DFT results

Q: What does LC-ωPBE-D3(BJ)/SMD//B3LYP-D4 give for F⁻-induced Si-N bond rupture with NH4⁺ present in the Si(CH3)(NH2)2-NHSiH3 cluster model of SiCN in aqueous media (microsolvated by 3 additional H2O, c(preassociated etchant) = 1 mol/L, associative path) (remark: this method missed its lab check; probably overstates the barrier, as another protonated group would leave first; ωB97M-V's Si-N barriers are far below those from measured etch rates)?
A: The overall free-energy barrier ΔG‡ (25 °C, largest climb from the reactants or any earlier minimum) is 62.9 kJ/mol and the log₁₀(k_TST/s⁻¹) per bond (25 °C, [preassociated etchant] = 1 M) is 1.8.

Task: estimate the r²SCAN-D4/SMD//B3LYP-D4 result for the aqueous cleavage of the Si-O bond of Si(OH)3-OSi(NH2)3 (a cluster model of silicon oxynitride) by HF2⁻ (3 further explicit waters, etchant at 1 mol/L, associative path) (remark: this method missed its lab check).
Answer: overall free-energy barrier ΔG‡ (25 °C, largest climb from the reactants or any earlier minimum) 46.7 kJ/mol and log10 of the per-bond transition state theory rate in s⁻¹ at 25 °C in 1 M etchant 4.6

Q: What does ωB97M-V/C-PCM//B3LYP-D4 give for the B(NH2)(OH)–NHB(NH2)2 cluster model of boron nitride with its B–N bond cleaved by HF plus H3O⁺ in aqueous solution (microsolvated by 3 additional H2O, c(preassociated etchant) = 1 mol/L, associative path) (remark: this method missed its lab check; probably overstates the barrier, as another protonated group would leave first; rough, as its top isn't a saddle)?
A: The overall free-energy barrier ΔG‡ (25 °C, largest climb from the reactants or any earlier minimum) is 64.4 kJ/mol and the log₁₀(k_TST/s⁻¹) per bond (25 °C, [preassociated etchant] = 1 M) is 1.5.

Q: What does ωB97M-V/SMD//B3LYP-D4 give for the aqueous cleavage of the Sn-N bond of Sn(OH)3-NHSn(OH)3 (a cluster model of the oxidised surface of a nitride of Sn) by acid hydrolysis with H3O⁺ (3 further explicit waters, etchant at 1 mol/L, hydrolysis) (remark: this method missed its lab check; rough, as its top isn't a saddle; the metal has fewer neighbors than in many solids, so may react far more easily than its film; the metal may hold too few waters; ωB97M-V's barriers on metals are below measured ones; forms with a further bridge, which can be much lower, were left out)?
A: The overall free-energy barrier ΔG‡ (25 °C, largest climb from the reactants or any earlier minimum) is 66.9 kJ/mol and the log10 of the per-bond transition state theory rate in s⁻¹ at 25 °C in 1 M etchant is 1.1.